Computed values

According to r2SCAN with the coupling to phonons, hexagonal Sc2Os12P7 (P-6, #174) has a r2SCAN Sommerfeld coefficient of 36.17 mJ/(mol K²).

At the DFT (r2SCAN) level, the (011) surface plane of monoclinic Na2ZnGeO4 (Pc, #7) (remark: may be polar) shows a surface energy of 0.78 J m-2.

According to DFT (r2SCAN), RbBa2Bi2O7 (I4/mmm) has a current spin polarization (I_maj − I_min)/(I_maj + I_min) of 0.00 %, a lowest Drude plasma frequency in any crystal direction of 0.45 eV, a free-carrier plasma frequency along the direction where it is highest of 2.88 eV, a bulk resistivity times mean free path, ρ0λ of 59.9 10⁻¹⁶ Ω m², a ρλ along the best axis of 41.8 10⁻¹⁶ Ω m² and a worst-axis ρλ product of 463.1 10⁻¹⁶ Ω m².

At the G0W0 from r2SCAN level, AgPS (Pnma) (start: r²SCAN) shows a G0W0-corrected r2SCAN minimum direct band gap of 1.15 eV and a difference between the direct and fundamental band gaps (G0W0 from r2SCAN) of 0.19 eV.

At the Boltzmann equation in r2SCAN, with Sn's mass set to 28 level, orthorhombic MgSnAsP (I212121, #24) (temperature: 300, mass of: Sn, mass: 28.0) shows a directionally averaged κL at 300 K from the r2SCAN phonon BTE with one element's mass altered of 18.19 W/m-K, a r2SCAN Boltzmann-transport lattice thermal conductivity κl along the best-conducting direction at 300 K after mass substitution on one element of 19.42 W/m-K, a lowest directional κL at 300 K (r2SCAN, phonon BTE, mass of one element altered) of 16.90 W/m-K, a ratio of maximum to minimum directional lattice thermal conductivity at 300 K from the Boltzmann transport equation with r2SCAN and an altered atomic mass for one element of 1.15, a κ_lat (avg., isotopically pure, 300 K, r2SCAN-BTE, mass of one element modified) of 18.44 W/m-K and an average frequency-normalised phonon broadening at 300 K from Boltzmann transport in r2SCAN with a modified mass for one element of 0.65 %.

At the DFT (r2SCAN) level, orthorhombic HfTa2C3 (Immm, #71) shows an enthalpy of formation of -0.85 eV per atom.

According to full matrix elements in PBEsol, on HSE06's bands, cristobalite-type boron arsenate has a full-matrix-element electron mobility of 81 cm² V⁻¹ s⁻¹.

According to DFT (r2SCAN), monoclinic Co3Pd8 (C2/m, #12) has a density ρ of 11.02 g/cm^3, an E_hull (compound itself excluded from the hull) of 27 meV per atom, a cohesive energy (E_coh) of 4.27 eV per atom and a density of states at the Fermi level of 0.76 per eV per atom.

According to r2SCAN+rVV10, the (015) surface plane of orthorhombic ZrNb2H6 (Immm, #71) has a surface energy of 1.69 J m-2.

According to DFT (r2SCAN), ZnAl10O16 (R3m) has a compression modulus of 212 GPa.

According to r2SCAN+rVV10, chalcopyrite silver gallium sulfide has a magnetic moment per atom of 0.00 Bohr magnetons per atom.

According to DD-r2SCANH with spin-orbit coupling, monoclinic GeSeS (P21/c, #14) has a computed band gap of 3.00 eV.

At the DFT (r2SCAN) level, the (11-2) surface plane of monoclinic InCrCl6 (C2, #5) shows a surface energy of 0.18 J m-2.

At the DFT (r2SCAN) level, the (11-1) surface of LaMoO4 (C2/c) shows a surface energy of 0.86 J m-2.

At the r2SCAN+rVV10 level, the (121) surface of CaSeO4 (I41/a) shows a surface energy of 0.81 J m-2.

At the DFT (r2SCAN) level, orthorhombic Sr2Rh2Zn (Immm, #71) shows a density ρ of 6.61 g/cm^3, an E_hull (compound itself excluded from the hull) of -1 meV per atom, a cohesive energy (E_coh) of 3.56 eV per atom and a density of states at the Fermi level of 0.41 per eV per atom.